{"compound": "amorphous InGaZnO4 quenched at 3 K/ps", "system": "O atom (of those within 4 Å) whose 1s level changes most at an O vacancy (charge +2)", "method": "DFT (r2SCAN)", "remark": "such values missed their lab check; a learned potential made the glass; some sites aren't minima in HSE06; some sites include a lasting rearrangement of the glass", "average absolute ¹⁷O quadrupole coupling constant C_Q for 28 sites [MHz]": 3.89, "smallest magnitude of C_Q = e²qQ/h for ¹⁷O among 28 sites [MHz]": 1.64, "largest absolute ¹⁷O quadrupole coupling constant C_Q among 28 sites [MHz]": 6.91, "1σ width of the distribution of oxygen-17 quadrupolar coupling (C_Q) magnitudes over 28 sites [MHz]": 1.46, "¹⁷O C_Q magnitude (mean of the 3 sites with 2 In and 2 Ga neighbors) [MHz]": 2.33, "size of the quadrupole coupling C_Q of ¹⁷O (mean over the 3 sites where it's bonded to 2 In, 1 Ga and 1 Zn) [MHz]": 2.49}